At the DFT (PBEsol) level, ZnIn₂S₄ (zinc indium sulfide) (Aem2) shows a relative energy E_rel (reference: I4̄ ordering) of 11.04 meV/atom. At the DFT (PBEsol) level, intermetallic Nb₃Al₅ (Pmmm) shows a volume of 16.0 Å³/atom. At the revTPSS level, Ta₄WTiC₆ (tantalum tungsten titanium carbide) (C2/m) (biaxially strained by -1.2% in the (100) plane) shows a density of states N(E) averaged over approximately E_F ± 0.4 eV of 0.321 states/eV per atom. According to DFT (PBEsol), Ba₂AlTaO₆ (barium aluminum tantalum oxide) (P4/mmm) has a density of 7.519 g/cm³, a mean nearest-neighbour (NN) spacing of 2.130 Å, an a-axis length of 3.997 Å, a unit cell dimension c of 7.997 Å and a mean Ba-site bond distance (CN = 12) of 2.832 Å.